DFT results

Within MACE-MPA-0 (machine-learned potential), Nb(V) in trigonal VFe2N3 [P3m1, trigonal] (1 in 4) is found to have a ΔE_sub of 0.28 eV.

As(Se) in orthorhombic SiSeS [Pban, orthorhombic] (1 in 16) was studied in PBE+D3(BJ), where its ΔE_sub equals 1.60 eV.

O(N) in cubic Ti4C3N [Pm-3m, cubic] (1 in 4) was studied in r2SCAN meta-GGA, where its ΔE_sub equals -2.03 eV.

As(Te) in rhombohedral CdPbSeTe [R3m, rhombohedral] (under +3% of biaxial strain in the (0001) plane (on the ordered crystal's own axes), 1 in 7) was studied in DFT (PBEsol), where its ΔE_sub equals 1.12 eV.

Within SevenNet-l3i5 (machine-learned potential), Mn substituting for Ti (site 1 of 2) in Ti3NbSi8 [Cm] (1 in 6) is found to have a ΔE_sub of 1.33 eV.

Within DFT (PBEsol), Sb(P) in GaP (1 in 16) is found to have a ΔE_sub of 1.00 eV.

Within DFT (PBE), As substituting for Te (site 1 of 4) in Sb4SeSTe4 [P1] (1 in 12) is found to have a ΔE_sub of 0.63 eV.

Si(Sb) in trigonal Ge2SbGaTe4Se [P3m1, trigonal] (1 in 4) was studied in r2SCAN meta-GGA (remark: doubtful: it includes the strain energy of another functional's geometry), where its ΔE_sub equals 0.65 eV.